DFT results

| compound | system | theory | remark | result |
|---|---|---|---|---|
| amorphous SiO₂ with 4.1 OH per 100 Å² of surface | reaction O-H* + Mo(NtBu)2(NMe2)2 → O-Mo(NtBu)2(NMe2)* + HNMe2 (Mo(NtBu)2(NMe2)2 = bis(tert-butylimido)bis(dimethylamido)molybdenum) at a full inhibitor layer of trimethoxy(propyl)silane (bound by Si(nPr)(OMe)3 + H* → SiC5H13O2* + CH4O; 2.8 per nm²), 1.45 nm² cell | HSE06-D3(BJ)//r2SCAN+rVV10 | not checked against measurements; from a constrained structure, not a true saddle; one patch of a glass that a learned potential made; the slab has a lower form | transition-state energy (relative to the separated reactants) 4.66 eV; activation barrier (from the adsorbed state) 5.46 eV |
| clean (110) surface of tungsten | reaction [C8H18O3P]H* + HfCp(NMe2)3 → [C8H18O3P]Hf(C5H5)(NMe2)2* + HNMe2 (HfCp(NMe2)3 = (cyclopentadienyl)tris(dimethylamido)hafnium) at a full inhibitor layer of octylphosphonic acid (bound by OctPO3H2 → PC8H18O3* + ½ H2; 5.4 per nm²), 1.48 nm² cell | optB88-vdW//r2SCAN+rVV10 | not checked against measurements; from a constrained structure, not a true saddle | transition-state energy (relative to the separated reactants) 9.14 eV; activation barrier (from the adsorbed state) 9.96 eV |
| amorphous HfO₂ with 6.7 OH per 100 Å² of surface | reaction [C4H10O3P]H* + Hf(NMe2)4 → [C4H10O3P]Hf(NMe2)3* + HNMe2 (Hf(NMe2)4 = tetrakis(dimethylamido)hafnium) at a full inhibitor layer of butylphosphonic acid (bound by BuPO3H2 + OH* → PC4H10O3* + H2O; 3.3 per nm²), 1.19 nm² cell | optB88-vdW//r2SCAN+rVV10 | not checked against measurements; from a constrained structure, not a true saddle; one patch of a glass that a learned potential made; the top may be a constrained point on the way into the layer | transition-state energy (relative to the separated reactants) -0.74 eV |
| amorphous Al₂O₃ with 7.2 OH per 100 Å² of surface | reaction MoCl5 → MoCl4* + Cl* at a full inhibitor layer of isopropanol (bound by iPrOH + OH* → C3H7O* + H2O; 3.6 per nm²), less one molecule per cell,, 1.11 nm² cell | optB88-vdW//r2SCAN+rVV10 | not checked against measurements; from a constrained structure, not a true saddle; one patch of a glass that a learned potential made; other bonds change too; the slab has a lower form | transition-state energy (relative to the separated reactants) -1.26 eV; shift of the transition-state energy by the inhibitor (inhibited less uninhibited surface, each at its best site) 0.32 eV |
| amorphous Si₃N₄ surface with 4.3 NH₂ nm⁻² and 4.3 NH nm⁻² | reaction N-H* + HfCpCl3 → N-Hf(C5H5)Cl2* + HCl (HfCpCl3 = trichloro(cyclopentadienyl)hafnium) at a full inhibitor layer of acetic acid (bound by AcOH + NH2* → C2H3O2* + NH3; 4.3 per nm²), 1.16 nm² cell | r2SCAN+rVV10 | not checked against measurements; its edge-sharing tetrahedra may be unusually reactive; one patch of a glass that a learned potential made; the slab has a lower form | transition-state energy (relative to the separated reactants) 0.78 eV; activation barrier (from the adsorbed state) 1.79 eV; shift of the transition-state energy by the inhibitor (inhibited less uninhibited surface, each at its best site) 1.43 eV; reaction energy (from the separated reactants to the separated products) 0.40 eV |
| organosilicate glass (SiCOH) with one methyl group to each Si (modelled as Si22C22O33H66) | reaction Si-CH3 + NH3 → Si-NH2 + CH4 of one molecule with one Si-CH3 bond, lowest found in a search over such bonds | r2SCAN on r2SCAN+rVV10 geometries | barely checked against measurements; the glass is a bond-switching model; probably about 0.2 eV too low, to judge by coupled cluster on molecules; the molecule may have easier ways to react | transition-state energy (relative to the free gas and the empty glass) 1.86 eV |
| bare Ru(0001) | reaction HfCp2Cl2 → C10H9Cl2Hf* + H* (by C-H scission; HfCp2Cl2 = dichlorobis(cyclopentadienyl)hafnium) at a full inhibitor layer of acetic acid (bound by AcOH → C2H3O2* + ½ H2; 7.6 per nm²), less one molecule per cell,, 1.57 nm² cell | rev-vdW-DF2//r2SCAN+rVV10 | not checked against measurements | transition-state energy (relative to the separated reactants) 2.26 eV; activation barrier (from the adsorbed state) 2.67 eV; shift of the transition-state energy by the inhibitor (inhibited less uninhibited surface, each at its best site) 3.87 eV; reaction energy (from the separated reactants to the adsorbed products) 2.10 eV |
| clean (111) surface of copper | reaction Ru(tmm)(CO)3 → Ru(CO)3* + tmm* (Ru(tmm)(CO)3 = tricarbonyl(trimethylenemethane)ruthenium) at a full inhibitor layer of 1-octanethiol (bound by OctSH → C8H17S* + ½ H2; 6.1 per nm²), 1.48 nm² cell | r2SCAN+rVV10 | not checked against measurements; from a constrained structure, not a true saddle; the inhibitors move aside, over an unknown barrier | transition-state energy (relative to the separated reactants) 8.36 eV; activation barrier (from the adsorbed state) 8.67 eV; shift of the transition-state energy by the inhibitor (inhibited less uninhibited surface, each at its best site) 8.90 eV |